First-principles data

crystal & system & functional & remark & O K-edge XAS peak position (5th of 5 peaks) [eV] \\
\hline
a-InGaZnO4 model prepared by cooling at 270 K/ps & O atom (neighbours Zn at 1.98 Å (which has 4 O), Zn at 1.99 Å (5 O), In at 2.04 Å (4 O), Zn at 2.18 Å (4 O); 3.21 Å from the defect) at an O vacancy (charge +2; the missing O was bonded to 2 In and 1 Ga; nearest metals Ga at 1.9 Å, In at 2.4 Å, In at 2.6 Å, Ga at 3.5 Å and Ga at 3.5 Å), 1 eV broadening, energy scale calibrated to ZnO's measured peak & LAK with a full core hole on r2SCAN geometries & such values missed their lab check; a learned potential made the glass & 544.4 \\
a-In–Ga–Zn–O with cation ratio In:Ga:Zn = 1:1:4 & O atom (neighbours Zn at 1.90 Å (which has 4 O), Zn at 1.90 Å (4 O), In at 2.10 Å (5 O)), defect-free, quenched sample 1, 1 eV broadening, energy scale calibrated to ZnO's measured peak & r2SCAN with half a core hole & such values missed their lab check; a learned potential made the glass & 546.2 \\
a-In–Ga–Zn–O with cation ratio In:Ga:Zn = 3:1:2 & O atom (neighbours In at 2.05 Å (which has 5 O), In at 2.08 Å (5 O), In at 2.20 Å (6 O); 2.98 Å from the defect) at an O vacancy (charge +2; the missing O was bonded to 1 In, 1 Ga and 2 Zn; nearest metals Zn at 2.0 Å, Zn at 2.3 Å, In at 2.6 Å, Ga at 2.6 Å and In at 3.3 Å), 1 eV broadening, energy scale calibrated to ZnO's measured peak & LAK with a full core hole on r2SCAN geometries & such values missed their lab check; a learned potential made the glass & 544.0 \\
a-In–Ga–Zn–O with cation ratio In:Ga:Zn = 1:2:1 & O atom (neighbours In at 2.06 Å (which has 5 O), In at 2.06 Å (5 O), In at 2.11 Å (5 O)), defect-free, quenched sample 1, 1 eV broadening, energy scale calibrated to ZnO's measured peak & LAK with a full core hole on r2SCAN geometries & such values missed their lab check; a learned potential made the glass & 541.2 \\
a-In–Ga–Zn–O with cation ratio In:Ga:Zn = 4:1:1 & O atom (neighbours In at 2.00 Å (which has 5 O), In at 2.06 Å (6 O), In at 2.19 Å (5 O)), defect-free, quenched sample 3, 1 eV broadening, energy scale calibrated to ZnO's measured peak & r2SCAN with half a core hole & such values missed their lab check; a learned potential made the glass & 544.8 \\
a-In–Ga–Zn–O with cation ratio In:Ga:Zn = 5:1:6 & O atom (neighbours Zn at 1.94 Å (which has 4 O), In at 2.16 Å (6 O), In at 2.20 Å (5 O)), defect-free, quenched sample 1, 1 eV broadening, energy scale calibrated to ZnO's measured peak & LAK with a full core hole on r2SCAN geometries & such values missed their lab check; a learned potential made the glass & 545.7 \\
a-Ga2O3 & O atom (neighbours Ga at 1.85 Å (which has 4 O), Ga at 1.89 Å (4 O), Ga at 2.05 Å (5 O); 3.57 Å from the defect) at an O vacancy (charge 0; the missing O was bonded to 2 Ga; nearest metals Ga at 1.3 Å, Ga at 1.6 Å, Ga at 3.0 Å, Ga at 3.5 Å and Ga at 3.7 Å), 1 eV broadening, energy scale calibrated to ZnO's measured peak & r2SCAN with half a core hole & such values missed their lab check; a learned potential made the glass; includes a lasting rearrangement of the glass & 547.3 \\
a-InGaO (In:Ga = 3:1) & O atom (neighbours Ga at 1.86 Å (which has 4 O), Ga at 1.92 Å (5 O), In at 2.14 Å (6 O)), defect-free, quenched sample 2, 1 eV broadening, energy scale calibrated to ZnO's measured peak & r2SCAN with half a core hole & such values missed their lab check; a learned potential made the glass & 547.2 \\
amorphous In-Ga-Zn oxide (In:Ga:Zn = 2:1:1) & O atom (neighbours Zn at 2.00 Å (which has 3 O), In at 2.06 Å (5 O), In at 2.11 Å (5 O); 2.92 Å from the defect) at an O vacancy (charge 0; the missing O was bonded to 3 In and 1 Zn; nearest metals Zn at 1.8 Å, In at 1.9 Å, In at 2.1 Å, In at 2.2 Å and In at 3.6 Å), 1 eV broadening, energy scale calibrated to ZnO's measured peak & LAK with a full core hole on r2SCAN geometries & such values missed their lab check; a learned potential made the glass; includes a lasting rearrangement of the glass & 545.2 \\
a-In–Ga–Zn–O with cation ratio In:Ga:Zn = 1:1:2 & O atom (neighbours Zn at 1.83 Å (which has 4 O), Zn at 1.91 Å (4 O), Zn at 1.92 Å (4 O)), defect-free, quenched sample 1, 1 eV broadening, energy scale calibrated to ZnO's measured peak & r2SCAN with half a core hole & such values missed their lab check; a learned potential made the glass & 546.8 \\
a-InGaO (In:Ga = 1:1) & O atom (neighbours Ga at 1.83 Å (which has 4 O), In at 2.14 Å (4 O), In at 2.17 Å (6 O); 2.18 Å from the defect) at an O vacancy (charge +2; the missing O was bonded to 1 In and 2 Ga; nearest metals Ga at 2.3 Å, Ga at 2.3 Å, Ga at 2.6 Å, Ga at 2.8 Å and In at 3.1 Å), 1 eV broadening, energy scale calibrated to ZnO's measured peak & r2SCAN with half a core hole & such values missed their lab check; a learned potential made the glass & 543.4 \\
amorphous In-Ga-Zn oxide (In:Ga:Zn = 1:3:2) & O atom (neighbours Ga at 1.82 Å (which has 4 O), Ga at 1.83 Å (4 O), Zn at 2.11 Å (4 O)), defect-free, quenched sample 2, 1 eV broadening, energy scale calibrated to ZnO's measured peak & r2SCAN with half a core hole & such values missed their lab check; a learned potential made the glass & 545.8 \\
a-In–Ga–Zn–O with cation ratio In:Ga:Zn = 2:1:2 & O atom (of a hydroxyl; neighbours Zn at 2.11 Å (which has 4 O), In at 2.28 Å (5 O), In at 2.48 Å (5 O); H at 0.982 Å; 0.98 Å from the defect) at interstitial H (charge +1; as a hydroxyl; nearest metals In at 2.5 Å, Zn at 2.7 Å, In at 2.8 Å, Ga at 2.9 Å and In at 3.1 Å), 1 eV broadening, energy scale calibrated to ZnO's measured peak & r2SCAN with a full core hole & such values missed their lab check; a learned potential made the glass & 546.9 \\
a-In–Ga–Zn–O with cation ratio In:Ga:Zn = 4:2:3 & O atom (neighbours Zn at 2.06 Å (which has 4 O), In at 2.14 Å (6 O), In at 2.15 Å (6 O), In at 2.20 Å (5 O)), defect-free, quenched sample 1, 1 eV broadening, energy scale calibrated to ZnO's measured peak & r2SCAN with half a core hole & such values missed their lab check; a learned potential made the glass & 544.2 \\
a-InZnO (In:Zn = 1:3) & O atom (neighbours Zn at 1.94 Å (which has 4 O), Zn at 1.96 Å (3 O), Zn at 2.16 Å (5 O), In at 2.27 Å (6 O); 2.52 Å from the defect) at an O vacancy (charge +2; the missing O was bonded to 1 In and 3 Zn; nearest metals Zn at 2.1 Å, In at 2.2 Å, Zn at 2.3 Å, Zn at 2.4 Å and In at 3.4 Å), 1 eV broadening, energy scale calibrated to ZnO's measured peak & r2SCAN with half a core hole & such values missed their lab check; a learned potential made the glass; includes a lasting rearrangement of the glass & 547.3 \\
a-In2O3 & O atom (neighbours In at 2.10 Å (which has 6 O), In at 2.19 Å (6 O), In at 2.19 Å (6 O)), defect-free, quenched sample 4, 1 eV broadening, energy scale calibrated to ZnO's measured peak & r2SCAN with a full core hole & such values missed their lab check; a learned potential made the glass & 547.0 \\
a-InZnO (In:Zn = 1:1) & O atom (neighbours Zn at 1.96 Å (which has 4 O), In at 2.03 Å (5 O), In at 2.13 Å (5 O); 2.53 Å from the defect) at an O vacancy (charge +2; the missing O was bonded to 4 In; nearest metals In at 2.1 Å, In at 2.3 Å, In at 2.6 Å, In at 2.7 Å and Zn at 3.0 Å), 1 eV broadening, energy scale calibrated to ZnO's measured peak & r2SCAN with half a core hole & such values missed their lab check; a learned potential made the glass; includes a lasting rearrangement of the glass & 545.9 \\
a-In–Ga–Zn–O with cation ratio In:Ga:Zn = 10:1:1 & O atom (neighbours In at 2.08 Å (which has 6 O), In at 2.12 Å (5 O), In at 2.17 Å (5 O)), defect-free, quenched sample 4, 1 eV broadening, energy scale calibrated to ZnO's measured peak & LAK with a full core hole on r2SCAN geometries & such values missed their lab check; a learned potential made the glass & 544.1 \\